Fe2Pt9Au (P4/mmm) by DFT-r2SCAN -> μ0M 0.64 T, spin polarisation at the Fermi level -6 %
Ru2TaGe (I4/mmm) by DFT-r2SCAN -> μ0M 0.18 T, spin polarisation at the Fermi level 84 %